Within GGA-PBEsol, SnAlO$_{3}$ (space group P-31m, No. 162) is found to have a mean electron mass of 0.31 m_e.
The (100) surface of NiS2 (space group Pnnm) (4.5 Å film) was studied in PBEsol+DMFT, where its largest lasting moment of a d shell in the paramagnet equals 0.331 μB, its largest instantaneous moment of a d shell equals 1.063 μB and its mass enhancement of the quasiparticles equals 1.711.
Within GGA-PBEsol, a neutral Ru-on-Al antisite (next to 4 Al, 2 Ru and 8 Ti) in Ti4TaRu3Al2 (space group P4mm) (40-atom cell) is found to have a density of states within about 0.4 eV of the Fermi level of 0.771 states/eV per atom.
Within r²SCAN+rVV10, NiSc$_{3}$C$_{4}$ (space group Immm, No. 71) is found to have a volume of 11.0 Å³/atom.